Computed values

Q: What does HSE06+D3 give for C₂H₄FNS (P-1, triclinic) (remark: doubtful: two programs disagree under rev-vdW-DF2)?
A: The lattice constant c is 7.668 Å and the shortest distance from H to its first shell of neighbours is 1.012 Å.

Task: estimate the r²SCAN result for Cu3Al (P63/mmc) (-1.5% biaxial strain in the (10-10) plane).
Answer: lattice constant c 4.125 Å, density 7.605 g/cm³, mean distance to the nearest neighbour 2.534 Å, shortest distance from Cu to its first shell of neighbours 2.527 Å, longest distance from Cu to its first shell of neighbours 2.617 Å and strain normal to the (10-10) plane 1.482 %

Q: What does r²SCAN give for HfScIr2 (P42/mmc) (+3.6% uniaxial strain along [100])?
A: The lattice constant c is 6.576 Å, the density is 14.75 g/cm³, the mean distance to the nearest neighbour is 2.806 Å, the shortest distance from Hf to its first shell of neighbours is 2.798 Å, the longest distance from Hf to its first shell of neighbours is 2.817 Å and the mean transverse strain is -1.718 %.

Q: What does HSE give for Nb9AsO25 (P4/n) (-1.5% uniaxial strain along [110])?
A: The lattice constant c is 3.831 Å, the density is 4.671 g/cm³, the mean distance to the nearest neighbour is 1.820 Å, the shortest distance from Nb to its first shell of neighbours is 1.769 Å, the longest distance from Nb to its first shell of neighbours is 2.303 Å and the mean transverse strain is 0.379 %.